At the PBE+D3(BJ) level, BAlN2 (space group P-4m2) (-1.5% biaxial strain in the (001) plane) shows a volume of 7.9 Å³ per atom.
According to DFT (r2SCAN), SrPbTi2O6 (space group P4/mmm, tetragonal) (+1% biaxial strain in the (001) plane) has a volume of 12.3 Å³ per atom.